Simulation summary

formula & symmetry & functional & remark & result \\
\hline
CuPtF6 & P-1 & DFT (r2SCAN) & - & frequency of the highest phonon mode 632 cm-1; ω$_{LO}$,max at Γ 632 cm-1; mean vibrational frequency 299 cm-1; equivalent Debye temperature for the first phonon frequency moment 574 K; largest phonon band gap 90 cm-1; ZPVE 55.6 meV atom⁻¹ \\
Nb3Te & Pm-3n & DFT (r2SCAN) & - & frequency of the highest phonon mode 267 cm-1; mean vibrational frequency 169 cm-1; equivalent Debye temperature for the first phonon frequency moment 324 K; largest phonon band gap 0 cm-1; ZPVE 31.4 meV atom⁻¹; specific isochoric heat capacity c$_v$ at T = 298 K 0.232 J g⁻¹ K⁻¹ \\
ScAsO$_4$ (scandium arsenate) & Cmcm, orthorhombic & DFT (r2SCAN) & - & frequency of the highest phonon mode 977 cm-1; ω$_{LO}$,max at Γ 977 cm-1; mean vibrational frequency 411 cm-1; equivalent Debye temperature for the first phonon frequency moment 789 K; largest phonon band gap 157 cm-1; ZPVE 76.5 meV atom⁻¹ \\
SrAlIO$_6$ & P-31c, trigonal & DFT (r2SCAN) & - & frequency of the highest phonon mode 791 cm-1; ω$_{LO}$,max at Γ 791 cm-1; mean vibrational frequency 415 cm-1; equivalent Debye temperature for the first phonon frequency moment 796 K; largest phonon band gap 11 cm-1; ZPVE 77.2 meV atom⁻¹ \\
K$_2$MgMo$_2$O$_8$·2H$_2$O & P-1, triclinic & DFT (r2SCAN) & - & frequency of the highest phonon mode 3479 cm-1; ω$_{LO}$,max at Γ 3479 cm-1; mean vibrational frequency 638 cm-1; equivalent Debye temperature for the first phonon frequency moment 1223 K; largest phonon band gap 1632 cm-1; ZPVE 118.6 meV atom⁻¹ \\
Fe$_2$(SeO$_4$)$_3$ (iron(III) selenate) & R-3, rhombohedral & r2SCAN+U & - & frequency of the highest phonon mode 986 cm-1; ω$_{LO}$,max at Γ 982 cm-1; mean vibrational frequency 403 cm-1; equivalent Debye temperature for the first phonon frequency moment 773 K; largest phonon band gap 337 cm-1; ZPVE 75.0 meV atom⁻¹ \\
ZrWO$_4$ & I4$_1$/amd, tetragonal & r2SCAN+U & - & frequency of the highest phonon mode 694 cm-1; mean vibrational frequency 381 cm-1; equivalent Debye temperature for the first phonon frequency moment 730 K; largest phonon band gap 0 cm-1; ZPVE 70.8 meV atom⁻¹; specific isochoric heat capacity c$_v$ at T = 298 K 0.328 J g⁻¹ K⁻¹ \\
LaCrTeO6 & P-31c & r2SCAN+U & - & frequency of the highest phonon mode 730 cm-1; mean vibrational frequency 381 cm-1; equivalent Debye temperature for the first phonon frequency moment 731 K; largest phonon band gap 66 cm-1; ZPVE 70.9 meV atom⁻¹; specific isochoric heat capacity c$_v$ at T = 298 K 0.400 J g⁻¹ K⁻¹ \\
MgZnZrO4 & Imma & DFT (r2SCAN) & - & frequency of the highest phonon mode 708 cm-1; ω$_{LO}$,max at Γ 708 cm-1; mean vibrational frequency 353 cm-1; equivalent Debye temperature for the first phonon frequency moment 678 K; largest phonon band gap 22 cm-1; ZPVE 65.7 meV atom⁻¹ \\
Cu$_2$CdGeTe$_2$Se$_2$ & C2, monoclinic & r2SCAN+rVV10 & may be too low, without LO-TO splitting & frequency of the highest phonon mode 259 cm-1 \\
CaZnOSe & P6$_3$mc, hexagonal & DFT (r2SCAN) & - & frequency of the highest phonon mode 606 cm-1; mean vibrational frequency 220 cm-1; equivalent Debye temperature for the first phonon frequency moment 422 K; largest phonon band gap 92 cm-1; ZPVE 40.9 meV atom⁻¹; specific isochoric heat capacity c$_v$ at T = 298 K 0.444 J g⁻¹ K⁻¹ \\
La$_2$ZrO$_5$ & Pnma, orthorhombic & DFT (r2SCAN) & - & frequency of the highest phonon mode 736 cm-1; ω$_{LO}$,max at Γ 666 cm-1; mean vibrational frequency 292 cm-1; equivalent Debye temperature for the first phonon frequency moment 560 K; largest phonon band gap 0 cm-1; ZPVE 54.3 meV atom⁻¹ \\
RbGdW2O8 & C2/c & DFT (r2SCAN) & - & frequency of the highest phonon mode 946 cm-1; ω$_{LO}$,max at Γ 940 cm-1; mean vibrational frequency 361 cm-1; equivalent Debye temperature for the first phonon frequency moment 692 K; largest phonon band gap 60 cm-1; ZPVE 67.1 meV atom⁻¹ \\
L12 ScIr$_3$ & - & DFT (r2SCAN) & - & frequency of the highest phonon mode 259 cm-1; mean vibrational frequency 150 cm-1; equivalent Debye temperature for the first phonon frequency moment 287 K; largest phonon band gap 50 cm-1; ZPVE 27.8 meV atom⁻¹; specific isochoric heat capacity c$_v$ at T = 298 K 0.153 J g⁻¹ K⁻¹ \\
Cu$_2$CdO$_4$ & I4$_1$/a, tetragonal & DFT (r2SCAN) & - & frequency of the highest phonon mode 696 cm-1; mean vibrational frequency 360 cm-1; equivalent Debye temperature for the first phonon frequency moment 691 K; largest phonon band gap 56 cm-1; ZPVE 67.0 meV atom⁻¹; specific isochoric heat capacity c$_v$ at T = 298 K 0.437 J g⁻¹ K⁻¹ \\
Mg$_3$MnTe$_4$ & Pmn2$_1$, orthorhombic & r2SCAN+rVV10 & - & frequency of the highest phonon mode 283 cm-1; ω$_{LO}$,max at Γ 282 cm-1; mean vibrational frequency 151 cm-1; equivalent Debye temperature for the first phonon frequency moment 290 K; largest phonon band gap 62 cm-1; ZPVE 28.1 meV atom⁻¹ \\
2H delafossite copper indium oxide & - & DFT (r2SCAN) & - & frequency of the highest phonon mode 723 cm-1; mean vibrational frequency 311 cm-1; equivalent Debye temperature for the first phonon frequency moment 596 K; largest phonon band gap 106 cm-1; ZPVE 57.8 meV atom⁻¹; specific isochoric heat capacity c$_v$ at T = 298 K 0.381 J g⁻¹ K⁻¹ \\
Bi$_2$MgPtO$_6$ & P2$_1$/c, monoclinic & DFT (r2SCAN) & - & frequency of the highest phonon mode 641 cm-1; mean vibrational frequency 317 cm-1; equivalent Debye temperature for the first phonon frequency moment 608 K; largest phonon band gap 18 cm-1; ZPVE 59.0 meV atom⁻¹; specific isochoric heat capacity c$_v$ at T = 298 K 0.273 J g⁻¹ K⁻¹ \\
LaAlTe$_3$ & C2/m, monoclinic & r2SCAN+rVV10 & - & frequency of the highest phonon mode 381 cm-1; ω$_{LO}$,max at Γ 380 cm-1; mean vibrational frequency 132 cm-1; equivalent Debye temperature for the first phonon frequency moment 253 K; largest phonon band gap 61 cm-1; ZPVE 24.5 meV atom⁻¹ \\
Ca$_6$SeS$_5$ & C2/m, monoclinic & DFT (r2SCAN) & - & frequency of the highest phonon mode 339 cm-1; ω$_{LO}$,max at Γ 339 cm-1; mean vibrational frequency 192 cm-1; equivalent Debye temperature for the first phonon frequency moment 369 K; largest phonon band gap 0 cm-1; ZPVE 35.8 meV atom⁻¹ \\
BaMgPF & P4/nmm, tetragonal & DFT (r2SCAN) & - & frequency of the highest phonon mode 379 cm-1; ω$_{LO}$,max at Γ 379 cm-1; mean vibrational frequency 202 cm-1; equivalent Debye temperature for the first phonon frequency moment 388 K; largest phonon band gap 8 cm-1; ZPVE 37.6 meV atom⁻¹ \\
pyrite-type osmium diselenide & - & DFT (r2SCAN) & may be too low, without LO-TO splitting & frequency of the highest phonon mode 280 cm-1 \\
BaAg2ZnF8 & P-1 & DFT (r2SCAN) & - & frequency of the highest phonon mode 501 cm-1; ω$_{LO}$,max at Γ 496 cm-1; mean vibrational frequency 218 cm-1; equivalent Debye temperature for the first phonon frequency moment 418 K; largest phonon band gap 0 cm-1; ZPVE 40.5 meV atom⁻¹ \\
ZrTeSeS & P21/m & r2SCAN+rVV10 & may be too low, without LO-TO splitting & frequency of the highest phonon mode 330 cm-1 \\
Sr$_2$ZnAsP & Cmc2$_1$, orthorhombic & r2SCAN+rVV10 & - & frequency of the highest phonon mode 296 cm-1; ω$_{LO}$,max at Γ 296 cm-1; mean vibrational frequency 149 cm-1; equivalent Debye temperature for the first phonon frequency moment 285 K; largest phonon band gap 39 cm-1; ZPVE 27.6 meV atom⁻¹ \\
AgC$_2$S$_2$O$_6$F$_6$ (silver(II) triflate) & P-1, triclinic & r2SCAN+rVV10 & - & frequency of the highest phonon mode 1304 cm-1; ω$_{LO}$,max at Γ 1303 cm-1 \\
SrPb2O2Se & P21/m & DFT (r2SCAN) & - & frequency of the highest phonon mode 546 cm-1; ω$_{LO}$,max at Γ 546 cm-1; mean vibrational frequency 186 cm-1; equivalent Debye temperature for the first phonon frequency moment 357 K; largest phonon band gap 50 cm-1; ZPVE 34.6 meV atom⁻¹ \\
Zn$_3$BeO$_4$ & Pmn2$_1$, orthorhombic & DFT (r2SCAN) & - & frequency of the highest phonon mode 811 cm-1; ω$_{LO}$,max at Γ 811 cm-1; mean vibrational frequency 389 cm-1; equivalent Debye temperature for the first phonon frequency moment 746 K; largest phonon band gap 104 cm-1; ZPVE 72.3 meV atom⁻¹ \\
MgW$_4$O$_{12}$ & P-42m, tetragonal & r2SCAN+U & has imaginary modes; may be too low, without LO-TO splitting & frequency of the highest phonon mode 921 cm-1 \\
Zr$_5$Sn$_3$P & P6$_3$/mcm, hexagonal & DFT (r2SCAN) & - & frequency of the highest phonon mode 382 cm-1; mean vibrational frequency 167 cm-1; equivalent Debye temperature for the first phonon frequency moment 320 K; largest phonon band gap 38 cm-1; ZPVE 31.0 meV atom⁻¹; specific isochoric heat capacity c$_v$ at T = 298 K 0.250 J g⁻¹ K⁻¹ \\
KFeMo$_2$O$_8$ & C2/c, monoclinic & r2SCAN+U & - & frequency of the highest phonon mode 985 cm-1; mean vibrational frequency 363 cm-1; equivalent Debye temperature for the first phonon frequency moment 697 K; largest phonon band gap 332 cm-1; ZPVE 67.5 meV atom⁻¹; specific isochoric heat capacity c$_v$ at T = 298 K 0.547 J g⁻¹ K⁻¹ \\
CaPO3 & P21/c & DFT (r2SCAN) & - & frequency of the highest phonon mode 1172 cm-1; ω$_{LO}$,max at Γ 1171 cm-1; mean vibrational frequency 447 cm-1; equivalent Debye temperature for the first phonon frequency moment 858 K; largest phonon band gap 222 cm-1; ZPVE 83.2 meV atom⁻¹ \\